Calculated properties

Cs3 P11 (space group R32) | HSE06 | calculated direct band gap 2.81 eV
sphalerite (ZnS), start: r²SCAN | GW (G0W0 from r2SCAN) | calculated bandgap energy 3.75 eV [experimental value: band gap 3.68 eV (zincblende, 300 K)]
BPS3 (space group P213) | r2SCAN+rVV10 | atomic volume 23.4 Å³/atom
Ga1 Mg1 Sc1 (space group P-62m) | r²SCAN | bulk modulus B0 70 GPa
Ba4Fe3ZrO12 (space group Im-3) | r2SCAN+U | atomic volume 13.1 Å³/atom
LuAcS3 (space group Cmcm), gap: HSE06, wavelength: 589, thickness: 500 | r2SCAN+rVV10 with independent particles and HSE06's gap, at 589 nm | index of refraction at λ = 589 nm (if hν is below the direct bandgap) 2.61 | Δn at 589 nm (for hν < direct Eg) 0.062
ScSCl (space group F-43m), no spin | r2SCAN+rVV10 | atomic volume 23.9 Å³/atom
NaCaAu2Sb2 (space group P3m1) | r2SCAN+rVV10 | atomic volume 23.3 Å³/atom
Bi1 Zr3 (space group Pm-3m) | PBE | atomic volume 23.1 Å³/atom
KV2S4 (space group P2/m) | r2SCAN+rVV10 (remark: the magnetic order is undecided) | net magnetization 0.43 μB/atom
O7 Sr1 W2 (space group I4/mmm) | r²SCAN | calculated direct band gap 1.28 eV
Cl1 Mn1 (space group P-3m1) | r2SCAN+U+rVV10 | ρ 3.46 g cm⁻³
B1 Gd3 Sb1 (space group Pm-3m) | r²SCAN | atomic volume 25.7 Å³/atom
Fe4 H3 O8 (space group P1) | r2SCAN+rVV10 | maximum magnetic moment on an individual atom 3.80 μB | μ_0M_s 0.00 T | E(lowest non-FM order) − E(FM) -159 meV per magnetic atom
Cl6 Cr1 Li1 V1 (space group Pnn2) | PBE | atomic volume 21.2 Å³/atom
Ca2 N2 Np1 (space group P6_3/mmc) | r²SCAN (remark: the magnetic order is undecided) | maximum magnetic moment on an individual atom 2.95 μB | μ_0M_s 0.42 T | magnitude of the spin polarisation of the Fermi-level density of states 52 % | E(lowest non-FM order) − E(FM) 0.0 meV per magnetic atom